First-principles data

Crystal & Symmetry & Case & Functional & Remark & Result & observed \\
\hline
CrPS4 & C2/m & -2.25% biaxial strain in the (001) plane & rev-vdW-DF2 & - & net magnetization 0.50 μB/atom & - \\
lithium niobite & P6₃/mmc & (112̄0) biaxial strain, ε = -1% & LDA (VWN) & - & computed VBM–CBM gap 1.55 eV & - \\
Ti₃ZrSi₂Ge₂ & Pm & - & DFT-PBE & - & formation energy per atom -0.71 eV per atom & - \\
gold niobium selenide (Au₃NbSe₄) & P4̄3m & - & DFT-PBE & - & ρ_calc 7.226 g/cc; ⟨dNN⟩ 2.554 Å; unit cell dimension a 6.125 Å; Au-site bond length averaged over the 4 nearest neighbours 2.611 Å & - \\
PbBaTeSe & R3m & +1% axial strain in the [0001] direction & PET-OMAD-S (machine-learned potential) & - & volume per atom 34.8 A^3/atom & - \\
AlInPAs & Pmm2 & - & DFT-PBEsol & - & maximum distance from P to its first-shell neighbors 2.539 Å & - \\
perovskite magnesium metagermanate & Pnma & +1.5% axial strain in the [001] direction & DFT-PBEsol & - & maximum distance from Ge to its first-shell neighbors 1.927 Å; average Poisson strain -0.336 % & - \\
CdS & P63mc & started as P63mc & DFT-r2SCAN & - & unit cell dimension a 4.164 Å; unit-cell edge length c 13.57 Å; ρ_calc 4.711 g/cc; ⟨dNN⟩ 2.547 Å; minimum distance from Cd to any other atom 2.546 Å & CdS (hexagonal, P63mc): density = 4.82 g/cm³ (298 K) \\
hexagonal GeSb4Te7 & P-3m1 & +0.5% uniaxial strain along [0001] & DFT (LDA) & - & E_strained − E_unstrained 0.095 meV/atom; uniaxial tensile stress (negative in compression) 0.202 GPa & - \\
SbVSe4 & P-6m2 & on the lattice of SbVS4 & PBE+D3(BJ) & - & net magnetization 0.11 μB/atom & - \\
MoWS₃Se & P3m1 & -1.5% axial strain in the [0001] direction & PBE+D3(BJ) & doubtful & average ε∞ 13.09; directionally averaged long-wavelength refractive index 3.618 & - \\
BiNbO2 & R-3m & on the lattice of ScNbO2 & DFT-PBEsol & - & ⟨dNN⟩ 2.117 Å; Bi-site bond length averaged over the 6 nearest neighbours 2.431 Å & - \\
intermetallic RuIr₂Co & C2/m & +1.6% (001) biaxial strain, out-of-plane dimension fixed & DFT-PBE & - & density of states N(E) averaged over approximately EF ± 0.2 eV 1.200 states/eV per atom; Fermi-surface average of vF 4.021 10⁵ m/s; spin polarization near EF -11.95 %; largest local spin magnetic moment μ_spin 1.399 μ_B; E_strained − E_unstrained 14.42 meV/atom; direction-averaged in-plane stress σip (positive for tension) 10.33 GPa & - \\
intermetallic Ti₂W₃ & Fmmm & (010) biaxial strain, ε = -1.5% & DFT-r2SCAN & - & density of states N(E) averaged over approximately EF ± 0.2 eV 1.036 states/eV per atom; E_strained − E_unstrained 8.047 meV/atom; direction-averaged in-plane stress σip (positive for tension) -5.483 GPa & - \\
ordered Ge₀.₈₁₂₅Si₀.₁₈₇₅ & Cm & -1% axial strain in the [010] direction & DFT-PBE & - & volume per atom 23.1 A^3/atom & - \\
scandium gallium oxide (ScGaO₃) & R32 & - & DFT-r2SCAN & - & electron effective mass 0.48 m₀ & - \\